Relaxed structures from a DFT study of interstitial O near the interface of amorphous Al2O3 on amorphous InGaZnO4

They can include metastable forms and reference structures, such as a clean host or a free molecule. Learned potentials proposed many of the starting structures, and made any amorphous part.

A periodic cell (Al52Ga20In20O159Zn20), relaxed in r2SCAN:
271
Lattice="11 0 0 0 11 0 0 0 25.6374" pbc="T T T"
Ga 8.296 3.753 0.278
O 7.569 9.413 0.259
O 0.298 9.927 0.253
In 2.517 3.854 0.432
O 5.64 7.087 0.564
Zn 6.923 0.195 0.682
Zn 3.546 0.511 0.669
Ga 5.512 5.177 0.81
O 9.1 5.308 0.974
O 5.717 3.103 1.07
In 0.053 6.153 1.096
In 3.591 7.517 1.116
O 1.423 7.747 1.13
In 9.428 9.08 1.078
O 3.716 5.362 1.215
O 3.026 2.158 1.628
O 8.998 2.699 1.639
Zn 10.912 2.916 1.648
O 3.351 9.79 1.598
O 0.337 0.996 1.733
Zn 1.47 9.654 1.863
O 0.894 4.478 2.183
O 5.819 0.26 2.345
Ga 5.786 2.099 2.544
O 8.791 10.571 2.511
O 6.24 5.082 2.578
O 9.756 7.556 2.552
Zn 8.788 5.789 2.858
O 6.944 6.299 2.974
Ga 10.356 0.315 3.117
O 4.383 7.696 3.131
Ga 2.832 2.027 3.434
O 0.418 9.761 3.517
In 4.289 9.889 3.491
Zn 8.815 2.91 3.557
O 1.119 6.745 3.723
O 7.13 2.09 3.816
O 4.59 2.664 3.874
Zn 4.931 4.683 3.98
Ga 1.344 4.892 3.966
Ga 10.804 8.003 4.022
O 2.9 0.36 4.138
In 7.416 10.956 4.211
O 9.387 4.58 4.294
Zn 2.941 7.136 4.311
O 1.624 3.019 4.351
O 10.073 1.497 4.5
In 6.095 7.471 4.538
O 3.2 5.194 4.572
O 5.983 9.525 4.617
Zn 1.618 10.213 5.06
O 2.976 8.859 5.154
O 7.934 7.046 5.359
Ga 5.748 2.47 5.494
O 6.186 4.296 5.486
O 8.805 10.096 5.563
Zn 0.123 2.981 5.659
O 10.731 8.152 5.823
O 0.863 4.925 5.894
O 6.7 1.01 6.029
In 8.32 5.091 6.005
O 4.974 6.836 6.195
In 2.796 4.066 6.392
In 9.784 0.594 6.558
O 4.162 2.358 6.576
Zn 0.343 6.539 6.783
In 8.783 8.32 6.797
O 0.849 10.783 6.751
O 9.732 2.674 7.049
In 3.845 8.341 6.997
Zn 2.747 0.959 7.107
O 1.498 2.547 7.176
O 4.16 10.438 7.348
Zn 5.655 5.416 7.397
O 9.519 6.287 7.499
O 1.773 7.7 7.653
In 6.36 10.871 7.713
O 7.43 4.471 7.796
O 7.052 8.879 7.892
Ga 0.823 9.308 7.892
O 3.996 4.529 8.044
O 8.45 0.444 8.227
In 8.069 2.585 8.518
Ga 4.398 2.74 8.556
O 10.121 9.027 8.596
O 6.062 1.917 8.667
In 0.239 3.082 8.797
O 3.307 1.212 9.121
Zn 8.553 5.525 9.064
O 4.19 8.366 9.101
O 5.923 6.135 9.286
Ga 3.868 10.262 9.26
O 1.942 9.793 9.354
O 10.923 1.139 9.514
Zn 2.25 7.644 9.631
O 9.431 3.82 9.665
In 6.294 8.172 9.7
O 5.66 10.452 9.887
O 1.687 3.915 10.013
In 9.33 0.02 10.124
Zn 1.619 0.553 10.092
Ga 9.985 7.914 10.134
O 8.318 7.083 10.246
Ga 4.688 5.295 10.338
O 4.534 3.429 10.394
O 0.493 6.956 10.414
Zn 6.06 1.351 10.584
O 8.01 1.582 10.625
O 3.196 6.406 10.771
Ga 2.872 3.011 11.194
O 9.757 9.38 11.301
In 1.207 5.338 11.612
O 2.171 1.399 11.688
In 9.189 2.897 11.725
O 3.389 9.352 11.814
O 5.434 5.928 12.023
Zn 7.522 6.295 11.976
Ga 4.225 7.506 11.975
O 5.903 8.479 11.958
O 5.174 1.243 12.262
O 10.971 3.675 12.267
Zn 5.02 10.335 12.337
O 8.115 4.556 12.405
O 2.828 4.228 12.547
O 10.099 1.045 12.693
Ga 0.92 1.256 13.012
Ga 9.803 8.939 13.104
O 8.308 7.756 13.219
Ga 2.291 9.115 13.306
Zn 4.352 4.89 13.422
O 0.547 8.274 13.413
O 3.252 7.349 13.502
Ga 5.921 2.038 13.698
O 0.587 5.613 13.651
O 7.777 2.182 13.758
Ga 6.696 8.443 13.768
O 1.522 10.745 13.885
O 5.872 3.845 14.028
O 6.254 10.196 14.048
Al 0.071 3.99 14.061
Al 7.75 4.059 14.055
O 0.963 2.48 14.334
O 9.498 9.941 14.595
Al 0.651 6.988 14.653
In 9.307 1.068 14.759
O 9.439 3.788 14.832
O 7.476 5.578 15.033
O 3.119 9.235 15.092
O 5.737 7.601 15.208
O 4.126 5.693 15.335
Al 3.649 7.508 15.315
O 5.32 1.445 15.382
O 10.211 7.241 15.619
Al 1.946 10.438 15.622
O 1.98 6.777 15.747
Al 6.186 10.922 15.658
O 3.072 3.393 15.818
Al 5.83 5.677 15.807
Al 8.647 6.491 16.047
Al 1.411 2.507 16.073
O 0.67 4.255 16.069
Al 2.456 5.044 16.07
Al 9.831 8.981 16.071
O 7.829 0.301 16.206
O 2.255 0.987 16.3
O 8.183 8.247 16.345
Al 4.594 2.755 16.409
O 0.479 9.662 16.358
O 10.532 1.858 16.468
Al 9.821 3.562 16.653
O 5.742 4.095 16.771
O 5.532 9.742 16.782
Al 6.51 8.208 16.918
O 8.074 2.795 17.222
O 8.933 5.135 17.183
O 3.968 7.655 17.282
O 6.656 6.38 17.351
Al 7.283 4.311 17.605
O 2.738 10.156 17.702
Al 7.896 1.138 17.759
O 2.524 5.197 17.844
Al 4.196 9.3 17.84
O 4.293 1.928 17.924
O 1.539 2.568 18.049
Al 2.635 1.041 18.136
Al 0.996 9.573 18.067
Al 2.735 6.864 18.317
O 10.318 3.502 18.486
O 10.184 9.082 18.531
O 6.484 0.514 18.633
Al 10.881 1.775 18.62
Al 1.153 4.293 18.624
O 1.376 7.938 18.552
O 9.316 0.8 18.746
O 6.743 8.488 18.699
O 0.866 0.192 18.817
O 0.119 5.738 18.875
Al 7.205 6.776 19.131
Al 9.459 5.038 19.194
O 7.472 4.724 19.314
O 8.943 6.825 19.319
Al 10.698 7.428 19.263
Al 5.118 1.494 19.457
O 4.552 9.323 19.626
Al 9.479 10.286 19.639
Al 6.382 9.947 19.779
O 3.334 0.876 19.881
O 3.458 6.723 19.931
O 1.869 4.224 20.33
O 5.952 6.367 20.331
O 0.437 1.898 20.43
O 6.004 2.772 20.433
O 7.994 10.153 20.499
Al 0.972 0.183 20.701
Al 4.844 7.739 20.733
Al 6.162 4.596 20.752
O 2.067 9.736 20.836
O 5.564 0.325 20.864
O 9.769 4.702 20.927
Al 3.752 10.453 20.929
Al 2.952 5.45 21.035
O 0.112 7.461 20.995
O 10.444 10.348 21.07
O 6.207 8.748 21.446
Al 1.295 2.974 21.459
O 4.383 4.536 21.587
Al 6.601 1.614 21.792
Al 0.06 5.763 21.801
Al 1.674 8.151 21.765
O 3.619 8.205 22.008
O 1.831 6.25 22.142
Al 7.603 9.575 22.123
O 8.271 2.286 22.223
O 7.21 4.814 22.259
Al 8.88 4.123 22.351
O 1.001 0.458 22.516
O 2.696 2.433 22.473
O 0.414 3.934 22.616
O 3.86 10.892 22.744
Al 4.151 3.345 22.877
Al 10.616 10.225 22.859
O 6.988 0.057 22.991
O 9.072 9.048 22.984
O 5.608 2.353 23.092
O 9.826 5.914 23.11
Al 2.472 0.835 23.291
O 0.786 8.856 23.268
O 5.038 6.363 23.55
Al 4.156 7.837 23.631
Al 6.612 5.725 23.656
Al 5.349 10.745 23.707
Al 9.305 7.439 23.771
Al 8.693 1.677 23.856
O 10.005 0.509 24.179
O 9.288 3.503 24.174
O 7.6 7.122 24.184
O 5.388 9.05 24.224
Al 0.062 3.952 24.307
O 4.061 3.445 24.644
O 2.851 8.035 24.765
O 2.136 0.562 24.959
Al 5.692 2.523 24.968
O 6.706 4.555 25.04
Al 1.079 8.424 25.007
O 5.18 0.721 25.19
O 7.494 1.887 25.163
O 1.026 5.138 25.152
O 10.298 7.684 25.228
Al 6.569 8.158 25.207
O 0.549 2.599 25.35
Al 0.429 0.756 25.508

A periodic cell (Al52Ga20In20O159Zn20), relaxed in r2SCAN:
271
Lattice="11 0 0 0 11 0 0 0 25.6374" pbc="T T T"
O 0.181 9.92 0.231
Ga 8.359 3.692 0.311
In 2.585 3.981 0.506
Zn 6.908 0.196 0.688
Zn 3.518 0.553 0.69
O 6.174 7.26 0.95
O 8.988 5.274 1.079
In 10.939 6.113 1.138
In 3.417 7.557 1.145
In 9.145 8.891 1.136
O 5.763 3.174 1.182
Ga 5.723 5.166 1.153
O 3.904 5.502 1.152
O 1.311 7.739 1.159
O 9.126 2.612 1.619
O 3.268 9.828 1.614
O 3.049 2.227 1.654
Zn 0.037 2.872 1.682
O 0.399 0.929 1.757
Zn 1.366 9.741 1.821
O 7.145 7.703 1.994
O 0.979 4.49 2.163
O 5.767 0.252 2.331
O 8.718 10.533 2.456
Ga 5.757 2.08 2.597
O 9.766 7.447 2.575
O 6.348 5.351 2.913
Zn 8.422 5.858 2.909
O 4.274 7.693 3.047
Ga 10.293 0.264 3.065
Ga 2.805 2.025 3.457
Zn 8.825 2.869 3.511
O 0.371 9.731 3.52
In 4.223 9.88 3.504
O 7.146 2.041 3.799
O 1.174 6.717 3.768
O 4.57 2.634 3.927
Ga 1.334 4.868 3.989
Ga 10.833 7.95 3.99
Zn 4.997 4.67 4.109
In 6.136 7.38 4.062
In 7.338 10.891 4.147
O 2.868 0.365 4.176
O 9.339 4.545 4.234
O 1.532 2.986 4.317
Zn 2.999 7.06 4.399
O 10.045 1.424 4.475
O 5.946 9.409 4.542
O 3.196 5.105 4.604
O 7.922 6.876 4.987
Zn 1.578 10.174 5.046
O 2.964 8.839 5.135
Ga 5.68 2.38 5.542
O 8.733 10.036 5.487
O 6.18 4.167 5.597
Zn 0.091 2.94 5.66
O 10.662 8.123 5.785
O 0.83 4.893 5.919
O 6.613 0.895 5.968
In 8.279 4.979 5.95
O 5.052 6.796 5.97
In 9.749 0.52 6.478
In 2.758 4.054 6.452
O 4.112 2.326 6.619
In 8.648 8.208 6.565
O 0.818 10.745 6.742
Zn 0.289 6.533 6.755
In 4.01 8.319 6.887
O 9.714 2.605 7.029
Zn 2.715 0.915 7.111
O 1.474 2.513 7.182
Zn 5.649 5.402 7.318
O 4.165 10.41 7.309
O 9.398 6.3 7.384
O 1.751 7.665 7.598
In 6.365 10.811 7.684
O 7.442 4.434 7.798
O 7.009 8.785 7.776
Ga 0.815 9.268 7.886
O 4.012 4.52 8.058
O 8.436 0.4 8.158
In 8.08 2.552 8.509
Ga 4.406 2.7 8.569
O 10.122 9.047 8.639
O 6.073 1.871 8.653
In 0.234 3.034 8.808
Zn 8.534 5.519 9.023
O 4.209 8.31 9.01
O 3.321 1.156 9.12
O 5.931 6.114 9.219
Ga 3.871 10.201 9.211
O 1.959 9.752 9.336
Zn 2.265 7.567 9.531
O 10.948 1.12 9.582
O 9.435 3.807 9.649
In 6.314 8.136 9.655
O 5.693 10.374 9.82
O 1.691 3.899 9.999
In 9.36 10.919 10.005
Zn 1.652 0.498 10.119
Ga 9.991 7.898 10.141
O 8.316 7.065 10.23
Ga 4.686 5.281 10.272
O 4.536 3.413 10.385
O 0.488 6.911 10.372
Zn 6.113 1.257 10.556
O 8.061 1.505 10.586
O 3.207 6.402 10.737
Ga 2.875 3.011 11.188
O 9.75 9.358 11.316
In 1.198 5.322 11.595
O 2.185 1.401 11.696
In 9.194 2.846 11.715
O 3.401 9.351 11.797
Ga 4.233 7.494 11.947
O 5.442 5.914 11.971
Zn 7.53 6.271 11.962
O 5.91 8.47 11.959
O 5.222 1.21 12.234
O 10.964 3.664 12.26
O 8.129 4.532 12.399
Zn 5.021 10.313 12.364
O 2.83 4.237 12.535
O 10.11 1.054 12.754
Ga 0.931 1.272 13.019
Ga 9.801 8.939 13.117
O 8.314 7.735 13.231
Ga 2.302 9.113 13.29
Zn 4.366 4.896 13.396
O 0.556 8.279 13.411
O 3.275 7.354 13.488
O 0.584 5.614 13.642
Ga 5.931 2.033 13.676
O 7.785 2.18 13.767
Ga 6.701 8.43 13.764
O 1.542 10.75 13.872
O 5.872 3.839 14.013
Al 0.064 3.993 14.049
Al 7.755 4.055 14.055
O 6.263 10.184 14.059
O 0.979 2.502 14.339
Al 0.659 6.99 14.644
O 9.495 9.928 14.619
In 9.317 1.063 14.776
O 9.442 3.808 14.845
O 7.474 5.575 15.045
O 3.133 9.242 15.084
O 5.745 7.607 15.223
O 4.134 5.7 15.33
Al 3.66 7.515 15.306
O 5.32 1.447 15.366
O 10.228 7.243 15.624
Al 1.956 10.448 15.603
O 1.991 6.787 15.737
Al 6.193 10.93 15.658
O 3.077 3.404 15.824
Al 5.831 5.69 15.82
Al 8.664 6.49 16.036
Al 1.415 2.524 16.077
O 0.676 4.271 16.089
Al 2.463 5.056 16.073
Al 9.845 8.977 16.099
O 7.83 0.321 16.219
O 2.25 0.994 16.3
Al 4.605 2.765 16.394
O 8.193 8.234 16.367
O 0.5 9.668 16.352
O 10.537 1.875 16.481
Al 9.83 3.582 16.665
O 5.749 4.102 16.773
O 5.548 9.758 16.799
Al 6.518 8.214 16.93
O 8.937 5.157 17.204
O 8.079 2.826 17.25
O 3.973 7.673 17.294
O 6.638 6.387 17.38
Al 7.279 4.342 17.627
O 2.757 10.176 17.718
Al 7.906 1.166 17.767
O 2.533 5.219 17.849
O 4.298 1.943 17.914
Al 4.21 9.316 17.853
Al 2.642 1.057 18.129
O 1.55 2.581 18.056
Al 1.012 9.59 18.057
Al 2.743 6.883 18.328
O 10.331 3.521 18.5
O 10.182 9.097 18.503
Al 10.892 1.791 18.629
Al 1.173 4.307 18.637
O 1.38 7.957 18.559
O 6.49 0.566 18.651
O 9.327 0.817 18.749
O 6.739 8.51 18.72
O 0.878 0.199 18.826
O 0.137 5.749 18.916
Al 9.466 5.053 19.207
Al 7.208 6.797 19.15
O 7.457 4.759 19.346
O 8.95 6.844 19.325
Al 10.703 7.447 19.265
Al 5.114 1.552 19.458
Al 9.488 10.298 19.632
O 4.56 9.367 19.653
Al 6.388 9.996 19.782
O 3.329 0.924 19.885
O 3.467 6.752 19.944
O 1.924 4.237 20.344
O 0.46 1.913 20.436
O 5.963 6.424 20.383
O 5.93 2.859 20.471
O 8 10.181 20.498
Al 0.996 0.192 20.706
Al 6.162 4.666 20.814
Al 4.843 7.793 20.752
O 5.568 0.392 20.87
O 9.749 4.713 20.941
O 2.116 9.746 20.886
Al 3.776 10.536 20.938
O 0.104 7.492 20.996
Al 2.948 5.503 21.075
O 10.468 10.354 21.053
Al 1.309 2.996 21.468
O 6.186 8.818 21.497
Al 6.583 1.695 21.806
O 4.392 4.69 21.767
Al 0.046 5.78 21.795
Al 1.653 8.163 21.796
O 3.635 8.109 22.079
Al 7.601 9.646 22.134
O 8.235 2.38 22.229
O 1.796 6.273 22.159
Al 8.867 4.219 22.407
O 7.159 4.888 22.356
O 1.008 0.464 22.517
O 2.698 2.455 22.501
O 0.435 3.963 22.624
O 3.869 10.944 22.752
Al 4.132 3.374 22.934
O 9.075 9.092 22.948
Al 10.601 10.254 22.854
O 7.004 0.149 22.996
O 5.589 2.385 23.133
O 9.798 5.941 23.078
Al 2.459 0.85 23.317
O 0.735 8.848 23.284
Al 9.33 7.489 23.728
Al 4.111 7.999 23.738
Al 5.356 10.905 23.743
Al 8.661 1.702 23.838
Al 6.624 5.764 23.81
O 9.985 0.552 24.126
O 9.311 3.539 24.185
O 5.2 6.702 24.17
O 7.651 7.17 24.15
Al 0.106 3.907 24.323
O 5.3 9.226 24.302
O 4.064 3.507 24.689
O 2.767 8.107 24.821
O 2.116 0.528 24.972
Al 5.705 2.64 25.039
Al 6.538 8.207 25.07
Al 0.955 8.443 25.055
O 5.166 0.847 25.241
O 7.496 1.967 25.18
O 6.709 4.586 25.155
O 1.012 5.132 25.191
O 10.229 7.647 25.246
O 0.549 2.558 25.358
Al 0.388 0.726 25.5
O 7.574 9.547 25.608

A periodic cell (Al52Ga20In20O159Zn20), relaxed in r2SCAN:
271
Lattice="11 0 0 0 11 0 0 0 25.6374" pbc="T T T"
O 0.318 9.945 0.182
Ga 8.322 3.756 0.286
In 2.505 3.89 0.472
Zn 3.567 0.541 0.686
O 5.746 7.106 0.67
Zn 7.065 0.316 0.754
O 8.998 5.34 1.047
In 9.438 9.167 0.955
O 5.729 3.119 1.148
Ga 5.577 5.056 1.074
In 3.474 7.504 1.111
O 1.351 7.755 1.139
O 3.774 5.394 1.209
In 10.962 6.147 1.197
O 6.818 7.784 1.498
O 9.032 2.687 1.627
O 3.324 9.806 1.591
O 0.337 0.956 1.711
O 3.027 2.18 1.667
Zn 10.941 2.884 1.665
Zn 1.441 9.714 1.834
O 0.916 4.444 2.179
O 5.81 0.25 2.342
O 9.619 7.625 2.448
O 8.716 10.62 2.395
Zn 8.087 6.299 2.477
Ga 5.732 2.073 2.597
O 6.294 5.426 2.8
Ga 10.296 0.293 3.075
O 4.247 7.669 3.069
Ga 2.77 2.024 3.469
Zn 8.8 2.933 3.524
O 0.348 9.726 3.468
In 4.225 9.87 3.496
O 0.977 6.688 3.646
O 7.125 2.089 3.8
O 4.542 2.652 3.908
Ga 10.68 7.976 3.933
Zn 4.934 4.676 4.016
Ga 1.256 4.849 4.001
O 2.836 0.336 4.14
In 7.335 10.914 4.13
Zn 2.804 7.088 4.269
In 5.975 7.33 4.272
O 1.561 2.999 4.4
O 10.032 1.397 4.49
O 3.156 5.175 4.539
O 5.958 9.391 4.501
O 9.624 4.27 4.559
O 7.91 6.865 4.846
Zn 1.539 10.161 5.036
O 2.909 8.804 5.106
Ga 5.682 2.414 5.517
O 6.154 4.221 5.51
O 8.718 10.038 5.455
Zn 10.946 3.073 5.643
O 10.607 8.12 5.727
O 6.568 0.891 5.936
In 8.248 5.003 5.891
O 0.896 4.981 5.957
O 5.034 6.808 6.106
In 2.748 4.038 6.405
In 9.747 0.513 6.481
In 8.613 8.223 6.543
O 4.116 2.324 6.594
O 0.801 10.729 6.737
Zn 0.248 6.575 6.753
In 3.854 8.289 6.92
Zn 2.684 0.939 7.108
O 9.723 2.543 7.114
O 1.456 2.524 7.174
O 9.335 6.328 7.343
O 4.103 10.39 7.295
Zn 5.638 5.375 7.365
O 1.716 7.704 7.613
O 7.421 4.418 7.746
In 6.328 10.806 7.657
O 6.982 8.777 7.75
Ga 0.798 9.311 7.939
O 3.989 4.505 8.033
O 8.399 0.365 8.145
In 8.066 2.543 8.509
O 6.054 1.87 8.638
Ga 4.387 2.705 8.557
O 10.099 9.04 8.635
In 0.223 3.018 8.804
Zn 8.497 5.512 8.996
O 4.176 8.31 9.028
O 3.308 1.158 9.117
Ga 3.854 10.209 9.208
O 5.928 6.094 9.252
O 1.943 9.76 9.376
O 10.934 1.101 9.591
O 9.413 3.821 9.644
Zn 2.242 7.581 9.572
In 6.29 8.133 9.637
O 5.681 10.372 9.79
O 1.676 3.884 10.009
In 9.333 10.911 9.994
Zn 1.641 0.514 10.144
Ga 9.971 7.89 10.142
O 8.3 7.061 10.214
Ga 4.684 5.275 10.321
O 4.528 3.41 10.38
O 0.474 6.909 10.37
Zn 6.098 1.252 10.543
O 8.049 1.506 10.576
O 3.199 6.401 10.754
Ga 2.871 3.007 11.193
O 9.742 9.355 11.309
In 1.191 5.314 11.595
O 2.196 1.397 11.718
In 9.187 2.845 11.71
O 3.395 9.354 11.812
O 5.438 5.917 11.998
Zn 7.528 6.27 11.958
Ga 4.229 7.5 11.961
O 5.904 8.475 11.952
O 5.226 1.206 12.231
O 10.956 3.662 12.26
O 8.124 4.531 12.397
Zn 5.012 10.314 12.384
O 2.835 4.239 12.533
O 10.113 1.058 12.758
Ga 0.933 1.267 13.035
Ga 9.801 8.935 13.109
O 8.312 7.734 13.219
Ga 2.298 9.115 13.306
Zn 4.357 4.892 13.421
O 0.556 8.274 13.408
O 3.272 7.353 13.5
O 0.59 5.607 13.642
Ga 5.933 2.03 13.677
O 7.786 2.178 13.762
Ga 6.701 8.428 13.761
O 1.536 10.748 13.894
O 5.873 3.834 14.014
Al 0.062 3.988 14.047
Al 7.755 4.053 14.054
O 6.264 10.182 14.061
O 0.992 2.51 14.341
Al 0.665 6.984 14.641
O 9.497 9.928 14.606
In 9.318 1.065 14.777
O 9.445 3.803 14.845
O 7.478 5.574 15.041
O 3.134 9.24 15.093
O 5.751 7.606 15.222
O 4.139 5.699 15.339
Al 3.663 7.513 15.316
O 5.325 1.444 15.369
O 10.228 7.238 15.613
Al 1.961 10.445 15.626
O 1.992 6.782 15.74
Al 6.199 10.927 15.662
O 3.084 3.403 15.832
Al 5.838 5.689 15.826
Al 8.666 6.486 16.038
Al 1.419 2.523 16.084
O 0.68 4.269 16.103
Al 2.467 5.054 16.081
Al 9.848 8.974 16.076
O 7.838 0.314 16.219
O 2.259 0.996 16.308
Al 4.61 2.76 16.403
O 8.203 8.235 16.364
O 0.494 9.667 16.364
O 10.544 1.872 16.477
Al 9.835 3.577 16.667
O 5.757 4.099 16.776
O 5.553 9.753 16.798
Al 6.529 8.215 16.932
O 8.086 2.815 17.246
O 8.94 5.15 17.201
O 3.978 7.671 17.293
O 6.65 6.388 17.377
Al 7.289 4.329 17.629
O 2.756 10.169 17.713
Al 7.916 1.157 17.77
O 4.308 1.935 17.924
O 2.542 5.218 17.856
Al 4.214 9.313 17.854
Al 2.649 1.055 18.141
O 1.555 2.581 18.064
Al 1.01 9.587 18.072
Al 2.75 6.883 18.331
O 10.332 3.516 18.504
O 10.198 9.097 18.54
O 6.502 0.547 18.648
Al 10.901 1.792 18.643
Al 1.169 4.31 18.629
O 1.388 7.953 18.561
O 6.76 8.506 18.718
O 0.887 0.204 18.831
O 9.337 0.817 18.757
O 0.133 5.751 18.896
Al 9.471 5.051 19.213
Al 7.218 6.791 19.15
O 7.474 4.75 19.343
O 8.956 6.84 19.338
Al 10.71 7.444 19.273
Al 5.13 1.533 19.466
O 4.577 9.354 19.645
Al 9.502 10.304 19.65
Al 6.404 9.984 19.783
O 3.343 0.905 19.896
O 3.47 6.76 19.949
O 1.897 4.249 20.34
O 5.968 6.408 20.367
O 0.467 1.915 20.451
O 5.981 2.825 20.463
O 8.014 10.178 20.508
Al 1.016 0.198 20.712
Al 6.163 4.646 20.808
Al 4.86 7.78 20.752
O 5.579 0.368 20.872
O 9.772 4.711 20.947
O 2.118 9.749 20.863
Al 3.794 10.499 20.948
O 0.127 7.481 21.002
Al 2.959 5.489 21.056
O 10.48 10.37 21.072
Al 1.321 3.003 21.473
O 6.212 8.794 21.493
O 4.393 4.615 21.662
Al 6.59 1.667 21.817
Al 0.068 5.783 21.806
Al 1.697 8.163 21.778
O 3.655 8.183 22.059
Al 7.619 9.626 22.137
O 8.256 2.356 22.239
O 1.833 6.276 22.161
O 7.185 4.886 22.344
Al 8.864 4.203 22.389
O 1.046 0.46 22.53
O 2.725 2.454 22.481
O 0.463 3.981 22.636
O 3.913 10.906 22.777
Al 4.15 3.394 22.924
Al 10.643 10.241 22.857
O 7.003 0.117 23
O 9.095 9.067 22.959
O 5.616 2.417 23.126
O 9.8 5.933 23.096
Al 2.516 0.856 23.302
O 0.8 8.858 23.265
Al 4.186 7.886 23.694
Al 8.69 1.706 23.849
Al 6.601 5.77 23.786
O 5.018 6.39 23.799
Al 9.298 7.465 23.755
Al 5.39 10.776 23.776
O 10.024 0.558 24.153
O 9.311 3.546 24.192
Al 0.086 3.979 24.321
O 7.609 7.179 24.256
O 5.404 9.086 24.345
O 4.046 3.452 24.693
O 2.842 8.056 24.794
O 2.171 0.599 24.968
Al 5.692 2.569 25
Al 1.049 8.401 25.001
O 5.204 0.782 25.231
O 7.508 1.967 25.174
O 6.701 4.589 25.155
O 0.982 5.184 25.215
O 10.289 7.682 25.208
Al 6.717 8.33 25.301
O 0.577 2.62 25.353
Al 0.452 0.78 25.47
O 7.755 9.726 25.55
